Calculated properties

crystal  space group  system  method  remark  result
tetragonal Na<sub>2</sub>TiWN<sub>4</sub>  I-4  -  PBEsol  -  stiffness matrix element C44 45.00 GPa; maximum zone-centre phonon frequency ω<sub>max</sub> of the modelled cell 979.5 1/cm; VRH Poisson's ratio 0.284; longitudinal sound velocity v<sub>l</sub> (polycrystalline) 5.012 km s⁻¹; v<sub>t</sub> (polycrystal) 2.752 km s⁻¹; elastic-constant Debye temperature T<sub>D</sub> 373.0 K
rhombohedral CsAg<sub>2</sub>RhF<sub>6</sub>  R-3  uniaxial [11-20] strain of +0.8%  HSE06  -  calculated minimum direct band gap 4.062 eV
Cs2HfBrI5  I4mm  -  AM05  doubtful  electron band mass 1.13 m₀
monoclinic V<sub>4</sub>Cr<sub>2</sub>N<sub>3</sub>  C2  -  PET-OMat-S (machine-learned potential)  -  enthalpy of formation -0.82 eV atom⁻¹
ZrAu5Sb  P4/mmm  -  HSE06  -  enthalpy of formation -0.15 eV atom⁻¹
orthorhombic TaVMn  Imma  -  r²SCAN+rVV10  -  enthalpy of formation -0.15 eV atom⁻¹
rhombohedral BaSrZnAl  R3m  -  vdW-DF3-opt2  -  DOS within ~0.2 eV of E<sub>F</sub> 1.130 states/eV per atom; mean Fermi speed 2.258 10⁵ m/s
tetragonal Na<sub>2</sub>TlPO<sub>4</sub>  I-42m  -  HLE16  -  average electronic part of the relative permittivity 2.586; directionally averaged long-wavelength refractive index 1.608; birefringence Δn (n<sub>e</sub> − n<sub>o</sub>) -0.009
cubic Ba<sub>2</sub>InPO<sub>6</sub>  Fm-3m  ε<sub>biax</sub> = +0.75% in the (001) plane  r2SCAN  -  softest optical mode frequency at q = 0 (negative if unstable) 140.8 1/cm
Nb2Mo5W  I4/mmm  -  LDA  -  DOS within ~0.4 eV of E<sub>F</sub> 0.532 states/eV per atom
tetragonal BaZnGa<sub>3</sub>  I4mm  -  HSE06  -  stiffness matrix element C33 84.88 GPa; stiffness matrix element C44 42.16 GPa; VRH Poisson's ratio 0.215; longitudinal sound velocity v<sub>l</sub> (polycrystalline) 3.950 km s⁻¹; v<sub>t</sub> (polycrystal) 2.379 km s⁻¹; elastic-constant Debye temperature T<sub>D</sub> 277.6 K
hexagonal CdV<sub>4</sub>GaC<sub>2</sub>  P-6m2  -  PET-OMAD-S (machine-learned potential)  -  volume per atom 12.2 Å3/atom